Simulation summary

Mn8N [Fm-3m], (1 1 1) slab, 16.5 Å thick film; PBEsol (remark: doubtful); workfunction: 5.20 eV
LiO2 (lithium superoxide) [Pa-3], (0 0 1) slab, 7.2 Å thick film; HSE06; workfunction: 5.61 eV
PdIn4 [P4/nbm], (001) surface, 11.6 Å film; LDA; workfunction: 4.05 eV
Pt4Si [P4/nmm], (1 0 0) slab, 5.9 Å thick film; HSEsol; workfunction: 5.45 eV
CaRuCoSi2 [I-4m2], (1 0 0) slab, 10.0 Å thick film; r2SCAN; workfunction: 4.20 eV
PtIn2, (101) surface slab, approximately 11 Å thick, with Cd on the outermost In sites; PBEsol; workfunction: 4.40 eV
Ca2Ag, (10-10) film, about 7 Å thick; optB86b-vdW; workfunction: 2.90 eV
TaPd2Cu [P4/mmm], (1 1 0) slab, 4.0 Å thick film; r2SCAN+SOC; workfunction: 4.51 eV
CaMg5Sn6, (010) surface slab, film thickness ca. 14 Å, Miller indices {110} referred to the underlying tetragonal lattice; HSE03; workfunction: 3.76 eV
HfTaNb2S8, tellurium dopant on a sulfur site (next to 2 Nb and 1 Ta) in a sheet, site fraction 1/24; PBEsol (remark: doubtful); workfunction: 5.40 eV
Nb3Ga2C [P4132], (001) surface, 3.5 Å film; r2SCAN+D3(BJ); workfunction: 3.83 eV
NbAu [P4/mmm], (1 1 0) slab, 8.0 Å thick film; mBEEF; workfunction: 4.42 eV
Nb3Pd2 [I4/mmm], (101) surface, 5.5 Å film; r2SCAN+SOC; workfunction: 4.26 eV
Ca8Y [I4/mmm], (0 0 1) slab, 10.9 Å thick film; LDA; workfunction: 2.63 eV
Ta4Rh, (110) surface slab, thickness ≈ 10 Å, indexed as {310} in the underlying cubic cell, Nb substituted for the outermost Ta; r2SCAN; workfunction: 3.79 eV
pilsenite (Bi4Te3) [R-3m], (11-20) slab, 6.7 Å thick film; LDA; workfunction: 4.63 eV
Ti2Mo5 [R-3m], (0001) slab, 19.1 Å thick film; rMS-RPBEl; workfunction: 3.81 eV
Pt2ZnGa2 [P4/mbm], (100) surface, 10.4 Å film; PBEsol; workfunction: 4.91 eV
Ba2Al [C2/m], (0 1 0) slab, 6.8 Å thick film; vdW-DF2; workfunction: 2.70 eV
VPd2Au [R3m], (11-20) slab, 5.5 Å thick film; r2SCAN (remark: doubtful); workfunction: 4.42 eV
BaCaZn [I4mm], (110) surface, 13.6 Å film; vdW-DF3-opt2; workfunction: 2.86 eV
La4HfAs5 [I4], (1 0 0) slab, 4.7 Å thick film; PBEsol; workfunction: 3.23 eV
Y6PdCu5 [Cmmm], (0 1 0) slab, 21.8 Å thick film; r2SCAN+SOC; workfunction: 3.23 eV
IrCu, (100) surface slab, thickness ≈ 11 Å, indexed as {111} in the underlying cubic cell, Ag substituted for the outermost Cu; TASK; workfunction: 4.80 eV